First-principles data

Ti5SiMo2Ru4 in I4/mmm | rVV10 (remark: doubtful: it includes the strain energy of another functional's geometry) | alloy formation enthalpy from the P4/mmm parent compounds Ti$_3$MoRu$_2$ and Si$_3$MoRu$_2$: -31.51 meV/atom